First-principles data

a free-standing (100) film of 8 cation layers cut from tetragonal (P42/nmc) ZrO2, indexed on a 3.6 × 3.6 × 5.2 Å cell, with 3 × (O replaced by NH) on each face per 37 Å² cell by r²SCAN+rVV10 (remark: not checked against measurements; it may have no barrier to the lower form; sensitive to the arrangement of H; only metastable) → magnitude of the difference between its faces' vacuum levels 0.09 eV
slab model of the monoclinic Hf0.5Zr0.5O2 (111) surface (P21/c, free-standing, 8 cation layers), Hf planes alternating with Zr planes, H2O coverage: 4 per 49 Å² cell on each face by r²SCAN on r²SCAN+rVV10 geometries (remark: not checked against measurements; sensitive to the arrangement of H) → magnitude of the difference between its faces' vacuum levels 0.13 eV
vacuum-separated HfO2 (110) slab containing 6 cation planes and constructed from the tetragonal structure (space group P42/nmc), 1 adsorbed H2O per face per 26 Å² surface unit cell, indices based on a 3.6 × 3.6 × 5.2 Å unit cell by HSE06 on r²SCAN+rVV10 geometries (remark: not checked against measurements; it may have no barrier to the lower form; sensitive to the arrangement of H; only metastable) → magnitude of the difference between its faces' vacuum levels 0.04 eV